Calculated properties

* Fm-3m Au(100) on I4/mmm Rb2CaH4(001): r2SCAN+rVV10 with HSE06 band edges (remark: this method failed a lab check: a barrier's change between two metals on one substrate) electron injection barrier 0.958 eV, hole injection barrier 3.47 eV